DFT results

Formula; Symmetry; Case; Method; Remark; Result
Y6ScGaN8; C2/m; -1.5% [010] uniaxial strain; DFT-PBEsol; -; cell volume per atom 13 Å³ per atom
HfZrTiSiO8; P2; biaxially strained by -1% in the (100) plane; MACE-MPA-0+D3(BJ) (machine-learned potential); -; cell volume per atom 12 Å³ per atom
ScInN2; P-1; -; WC; doubtful; hole effective mass m_h* harmonically averaged over directions 0.642 m_0
monoclinic sodium hydroxide; -; -; DFT-PBE; -; "smallest first-neighbour distance of oxygen 0.973 Å; maximum distance from O to its first-shell neighbors 0.973 Å"